Calculated properties

rhombohedral ordered Hg0.4Cd0.6S0.8Te0.2 (R3m, no. 160) was studied in PET-OMat-S (machine-learned potential), where its C44 equals 13.43 GPa, its polycrystalline Poisson's ratio ν (Hill average) equals 0.352, its longitudinal wave speed cL in a polycrystal equals 3.375 km s⁻¹, its vt (polycrystal) equals 1.612 km s⁻¹ and its elastic-constant Debye temperature TD equals 177.2 K.
trigonal Se2 Te4 W3 (P3m1, no. 156) was studied in PBEsol, where its electron band mass equals 0.43 m_e.